Simulation summary

conversion of surface-bound cyclo[CCCHCH(O)CHCH] to cyclo[CCCCHCH(O)CH] by O adatoms, with OH* as co-product, on Mo(110)
functional: rev-vdW-DF2
remark: not checked against measurements
reaction energy E_rxn, non-interacting separate adsorbates: 1.38 eV

the reaction AlH3(N(CH3)3)* → AlH2(N(CH3)3)* + H* on W(110)
functional: rev-vdW-DF2
remark: this method puts whole depositions too far uphill
reaction energy E_rxn, non-interacting separate adsorbates: -0.12 eV

hydroxylated α-cristobalite SiO2(101) with 4.9 single silanols per nm², reaction O-SiH2(NEt2)* → O-SiH3* + EtN=CHMe (β-hydride elimination; following O-H* + SiH2(NEt2)2 → O-SiH2(NEt2)* + HNEt2; the grafted Si is bonded to one O of the surface), 1.63 nm² surface cell
functional: ωB97M-V//r²SCAN+rVV10 with a CCSD(T) cluster correction
remark: not checked against measurements
ΔE_rxn (separated products): 2.10 eV
ΔE_rxn (adsorbed products, before desorption): 1.36 eV
desorption energy of the gaseous product: 0.73 eV

the reaction CH3CH(CH)CH3* → CH3CH(C)CH3* + H* on Al/Ni-terminated NiAl(110)
functional: r²SCAN+rVV10//rev-vdW-DF2
remark: not checked against measurements
reaction energy E_rxn, non-interacting separate adsorbates: -0.41 eV

a-HfO2 (6.7 OH/nm²), reaction O-H* + Hf(NEtMe)4 → O-Hf(NEtMe)3* + HNEtMe (Hf(NEtMe)4 = tetrakis(ethylmethylamido)hafnium) at a full inhibitor layer of acetic acid (bound by AcOH + OH* → C2H3O2* + H2O; 6.7 per nm²), less one molecule per cell,, 1.19 nm² supercell
functional: HSE06-D3(BJ)//r²SCAN+rVV10
remark: not checked against measurements; a surface atom is drawn up, over an unknown barrier; one patch of a glass that a learned potential made
reaction energy before product desorption, relative to the separated reactants: -0.49 eV

reaction Si2* → 2 Si* on Si-terminated IrSi(011) (axes b < a < c)
functional: r²SCAN+rVV10//rev-vdW-DF2
remark: not checked against measurements
reaction energy E_rxn, non-interacting separate adsorbates: -0.23 eV

the reaction Ru(dmpd)* + O* → Ru(CH3C(CH2)CC(CH2)CH3)* + OH* on Ru(10-11), dmpd: 2,4-dimethylpentadienyl
functional: RPBE//rev-vdW-DF2
remark: this method puts whole depositions too far uphill
reaction energy E_rxn, non-interacting separate adsorbates: 0.71 eV

bare (100) face of TiN, reaction MoF6 → MoF5* + F* at a full inhibitor layer of acetic acid (bound by AcOH → C2H3O2* + ½ H2; 5.6 per nm²), 1.78 nm² supercell
functional: rev-vdW-DF2//r²SCAN+rVV10
remark: not checked against measurements; other bonds change too; the inhibitors move aside, over an unknown barrier
reaction energy before product desorption, relative to the separated reactants: -1.26 eV

F* + Si3H8* → HF* + SiH3SiH2SiH2* on Ru/Si-terminated CsCl-type RuSi(110)
functional: RPBE//rev-vdW-DF2
remark: not checked against measurements; an adsorbate has partly split
reaction energy E_rxn, non-interacting separate adsorbates: 0.82 eV

bare (0001) face of cobalt, reaction Mo(MeCp)(CO)2(NO) → C8H6MoNO3* + H* (by C-H scission; Mo(MeCp)(CO)2(NO) = dicarbonyl(methylcyclopentadienyl)(nitrosyl)molybdenum), 0.84 nm² supercell
functional: r²SCAN+rVV10
remark: not checked against measurements; other bonds change too
reaction energy before product desorption, relative to the separated reactants: -2.23 eV

Cl atom transfer from adsorbed MoCl3 to the Si-terminated (112) surface of tetragonal MoSi2, leaving MoCl2*
functional: RPBE//rev-vdW-DF2
remark: this method puts whole depositions too far uphill
reaction energy E_rxn, non-interacting separate adsorbates: -0.63 eV

Ta2O5 in non-crystalline form, reaction Ta-O + HF → Ta-F + H-O of one molecule with one Ta-O bond, a single 1.89 Å bond, picked for its low product energy, between the attacked Ta (bound to 6 O) and the leaving O (bound to 2 Ta, bond angle 151°)
functional: r²SCAN on r²SCAN+rVV10 geometries
remark: the same calculation in r2SCAN+rVV10 missed its lab check on reaction energies; a learned potential made the glass; other bonds change too; the search is unsure in glasses with a metal; the molecule splits at another bond first; the attacked bond doesn't fully break
reaction energy ΔE referenced to the isolated molecule and the bare glass, negative if favorable: -1.20 eV

CH3CH* → CH2CH* + H* step on the Si-terminated RhSi(011) slab (MnP prototype, axes b < a < c)
functional: rev-vdW-DF2
remark: not checked against measurements
reaction energy E_rxn, non-interacting separate adsorbates: 0.25 eV

a-Si:H with 10 at.% H (H12Si108 model), reaction Si-H + H2 → Si-H + H2 of one molecule with one Si-H bond, at one 1.49 Å bond picked as typical, with the attacked Si bonded to 1 H and 3 Si, and the leaving H to 1 Si
functional: rev-vdW-DF2 on r²SCAN+rVV10 geometries
remark: the same calculation in r2SCAN+rVV10 missed its lab check on reaction energies; a learned potential made the glass; some cells of the glass have a lower form; an exchange, so it measures only a rearrangement of the glass
net reaction energy (zero at infinitely separated molecule and glass, byproduct evolved as free gas, exothermic negative): 0.00 eV

scission of SiCl2F2* into SiCl2F* and F* on the (100) face of the δ phase of Ni2Si terminated by Ni (axes b < a < c)
functional: RPBE//rev-vdW-DF2
remark: not checked against measurements
reaction energy E_rxn, non-interacting separate adsorbates: -0.19 eV

reaction Rh(acac)(cod)* → Rh(cyclo[CH2CH2CHCHCH2CHCHCH])(acac)* + H* on Rh(211), acac: acetylacetonate, cod: 1,5-cyclooctadiene
functional: r²SCAN+rVV10//rev-vdW-DF2
remark: this method puts whole depositions too far uphill; the slab's lower magnetic state isn't used
reaction energy E_rxn, non-interacting separate adsorbates: -1.45 eV

a-Al2O3 (7.2 OH/nm²), reaction O-H* + WF6 → O-WF5* + HF at a full inhibitor layer of bis(dimethylamino)dimethylsilane (bound by SiMe2(NMe2)2 + H* → SiC4H12N* + C2H7N; 1.8 per nm²), 1.11 nm² supercell
functional: HSE06-D3(BJ)//r²SCAN+rVV10
remark: not checked against measurements; one patch of a glass that a learned potential made; the slab has a lower form
reaction energy before product desorption, relative to the separated reactants: -0.68 eV
reaction energy from the separated reactants to the separated products: -1.25 eV

AlN(0001) with every outermost Al atom capped, 75% by NH2 and 25% by NH3, reaction N-H* + MoO2Br2 → N-MoO2Br* + HBr, 1.00 nm² supercell
functional: optB88-vdW//r²SCAN+rVV10
remark: not checked against measurements; the adsorbed by-product has given its proton to another atom; the polar slab has an unscreened field
reaction energy before product desorption, relative to the separated reactants: -0.39 eV
desorption energy of the gaseous by-product: 0.64 eV

Rh–ligand bond breaking in Rh(CH3C(O)CC(CH3)O)(CO)2* to produce Rh(CO)2* + CH3C(O)CC(CH3)O* on the Al/Rh-terminated RhAl(110) slab
functional: rev-vdW-DF2
remark: this method puts whole depositions too far uphill
reaction energy E_rxn, non-interacting separate adsorbates: -0.54 eV

(0001) surface of β-Si3N4 terminated by NH2 (6.0 nm⁻²) and NH (6.0 nm⁻²), etch step (*N)2(*NH)SiBr + HF(g) + H2O(g) → (*N)2SiBrF···*NH2 + H2O(g) (HF adding across the Si-N back bond (to *NH), with H2O as the proton's relay), 1.50 nm² surface cell
functional: HSE06-D3(BJ)//r²SCAN+rVV10 with a ωB97M-V cluster correction
remark: not checked against measurements; other bonds change too; the product isn't quite the equation's
reaction energy from separated reactants to separated products: -1.19 eV
relative energy of the adsorbed product state (separated reactants = 0): -1.75 eV
desorption energy of the gas-phase product: 0.56 eV

elementary step C2H6* + * → C2H5* + H* on Ni(111)
functional: RPBE//rev-vdW-DF2
remark: not checked against measurements
reaction energy E_rxn, non-interacting separate adsorbates: 0.59 eV

elementary step CH2CH(CH2)O* + * → CH2CH(CH)O* + H* on Ir(211)
functional: r²SCAN+rVV10//rev-vdW-DF2
remark: not checked against measurements
reaction energy E_rxn, non-interacting separate adsorbates: -0.69 eV

the reaction Al(N(CH3)2)(CH3)* → Al(CH3)* + N(CH3)2* on Al/Sc-terminated Al3Sc(111)
functional: rev-vdW-DF2
remark: this method puts whole depositions too far uphill
reaction energy E_rxn, non-interacting separate adsorbates: 0.37 eV

the reaction SiH3SiHSiH3* → SiH3SiH* + SiH3* on Si-terminated CoSi2(111)
functional: optB88-vdW//rev-vdW-DF2
remark: not checked against measurements; a bond is so stretched that an adsorbate may be little more than its pieces
reaction energy E_rxn, non-interacting separate adsorbates: -0.37 eV

amorphous organosilicate dielectric (SiCOH) with a CH2 bridge fraction of 0.25 (model composition Si32C16O48H32), reaction Si-O + HF → Si-F + H-O of one molecule with one Si-O bond, search over bonds of this kind, lowest result
functional: rev-vdW-DF2 on r²SCAN+rVV10 geometries
remark: the same calculation in r2SCAN+rVV10 missed its lab check on reaction energies; the glass is a bond-switching model
reaction energy ΔE referenced to the isolated molecule and the bare glass, negative if favorable: -0.56 eV

organosilicate glass (SiCOH) with two methyl groups to three Si (modelled as Si27C18O45H54), reaction Si-CH3 + CH3OH → Si-OCH3 + CH4 of one molecule with one Si-CH3 bond, at one 1.83 Å bond picked as typical, with the attacked Si bonded to 3 O and 1 C, and the leaving C to 3 H and 1 Si at angles of 109°, 111° and 112° to the bond
functional: r²SCAN+rVV10
remark: this method missed its lab check on reaction energies; the glass is a bond-switching model
net reaction energy (zero at infinitely separated molecule and glass, byproduct evolved as free gas, exothermic negative): -1.29 eV

surface reaction CHNH_ads → CNH_ads + H_ads on Ti5Si3(0001), Si/Ti termination
functional: optB88-vdW//rev-vdW-DF2
remark: not checked against measurements; the program warned about an electronic state
reaction energy E_rxn, non-interacting separate adsorbates: -0.59 eV

*MoCl5 → *MoCl4 + *Cl on Mo5Si3(110) (Si-terminated)
functional: RPBE//rev-vdW-DF2
remark: this method puts whole depositions too far uphill; a bond is so stretched that an adsorbate may be little more than its pieces
reaction energy E_rxn, non-interacting separate adsorbates: -1.17 eV

HfSiO4 in non-crystalline form, reaction Hf-O + H2O → Hf-OH + H-O of one molecule with one Hf-O bond, a single 1.87 Å bond, picked for its low product energy, between the attacked Hf (bound to 6 O) and the leaving O (bound to 2 Hf, bond angle 149°)
functional: r²SCAN on r²SCAN+rVV10 geometries
remark: the same calculation in r2SCAN+rVV10 missed its lab check on reaction energies; a learned potential made the glass; other bonds change too; the search is unsure in glasses with a metal; the molecule splits at another bond first; the attacked bond doesn't fully break
reaction energy ΔE referenced to the isolated molecule and the bare glass, negative if favorable: -1.53 eV

reaction AlH2* + CuI* → AlH2I* + Cu* on Cu(111)
functional: rev-vdW-DF2
remark: this method puts whole depositions too far uphill
reaction energy E_rxn, non-interacting separate adsorbates: -0.01 eV

surface reaction SiCl3N(CH3)2_ads → SiCl2N(CH3)2_ads + Cl_ads on CoSi(100), Co/Si termination
functional: r²SCAN+rVV10//rev-vdW-DF2
remark: not checked against measurements; an adsorbed state has a lower form, perhaps behind a barrier; the slab's lower magnetic state isn't used
reaction energy E_rxn, non-interacting separate adsorbates: -1.44 eV

Ru(PF3)3(ads) → Ru(PF3)2(ads) + PF3(ads) on RuAl(100) with Al termination
functional: optB88-vdW//rev-vdW-DF2
remark: this method puts whole depositions too far uphill; an adsorbate has partly split
reaction energy E_rxn, non-interacting separate adsorbates: -0.32 eV